DFT results

DFT-r2SCAN gives FeNiAs in P4/nmm an elastic shear modulus of 38 GPa and a Young's modulus E of 105 GPa. DFT-r2SCAN predicts that NiPd6Sb in Fm-3m has an elastic shear modulus of 46 GPa and a Young's modulus E of 127 GPa. DFT-r2SCAN predicts that Li2Mn3Al3B16 in P6/mmm has an elastic shear modulus of 134 GPa and a Young's modulus E of 319 GPa. r2SCAN+U predicts that CuNiO2 in I41/amd has an elastic shear modulus of 77 GPa and a Young's modulus E of 203 GPa. DFT-r2SCAN gives Pr3Lu3CrSbTe in P-62m an elastic shear modulus of 35 GPa and a Young's modulus E of 86 GPa. DFT-PBEsol gives Ti2MoFe6 in R-3m an elastic shear modulus of 106 GPa and a Young's modulus E of 273 GPa. r2SCAN+rVV10 predicts that Pr2B4O8ICl in P1 has an elastic shear modulus of 29 GPa and a Young's modulus E of 71 GPa. DFT-r2SCAN predicts that Ta3Ru5 in Pbam has an elastic shear modulus of 120 GPa and a Young's modulus E of 315 GPa. DFT-r2SCAN gives NaY3Fe4Sn12 in Pm-3n an elastic shear modulus of 32 GPa and a Young's modulus E of 81 GPa. DFT-r2SCAN gives Hf2Si in I4/mcm an elastic shear modulus of 109 GPa and a Young's modulus E of 263 GPa. DFT-r2SCAN predicts that Ga2V2S5 in R-3m has an elastic shear modulus of 21 GPa and a Young's modulus E of 52 GPa. r2SCAN+U predicts that V4O5 in P41 has an elastic shear modulus of 85 GPa and a Young's modulus E of 218 GPa.